DFT results

r2SCAN predicts that ReGa3 in P42/mnm (remark: doubtful: it includes the strain energy of another functional's geometry) has a ΔH_f of -0.12 eV/atom. SOGGA gives the (110) surface of TaW2Mo in Fm-3m (6.7 Å film) an E_vac − E_F of 4.76 eV. PBEsol predicts that CaRhZn in Pnma, #62 has a density of states N(E) averaged over approximately E_F ± 0.4 eV of 0.431 states/eV per atom. WC predicts that the (100) facet of K2CaSn2S4 in C2/m, #12 (6.5 Å film) (remark: doubtful: it includes the strain energy of another functional's geometry) has a surface formation energy of 0.32 J/m2.